First-principles data

crystal & space group & case & theory & remark & Em(V_Ca) along the lowest-barrier path [eV] \\
\hline
Ca6AuIn2 & P42/mnm & ion: Ca, by: vacancy, directions: 1 & r2SCAN (on a learned potential's structures, which DFT didn't relax again where its forces were small, with any size correction from that potential's own relaxations) & here with no correction for the supercell's size & 0.67 \\